Computed values

Ga1 Pd5 Zr1 (P4/mmm, tetragonal) | HSE | elastic modulus C33: 217.2 GPa | elastic modulus C44: 78.80 GPa | Voigt-Reuss-Hill Poisson ratio ν_VRH: 0.325 | longitudinal wave speed c_L in a polycrystal: 4.933 km s⁻¹ | polycrystalline transverse sound velocity: 2.511 km s⁻¹ | θ_D from elastic constants: 332.1 K
Ni4 Pt4 Ta1 (I4/mmm, tetragonal) | HSE | computed band gap E_g: 0.00 eV